{"formula": "orthorhombic Ba1 Hf1 O6 Sn1 Sr1", "sg": "Pmmm", "xc": "PBEsol", "calculated E_g (direct) [eV]": 3.610}
{"formula": "rhombohedral Na1 O2 W1", "sg": "R-3m", "xc": "optB88-vdW+U", "density of states N(E) averaged over approximately E_F ± 0.2 eV [states/eV per atom]": 0.216, "mean magnitude of the group velocity on the Fermi surface [10⁵ m/s]": 7.037}